Calculations on trigonal HgY3Te2 [P-3m1] with r2SCAN+rVV10 yield a net moment of 0.00 μB per atom.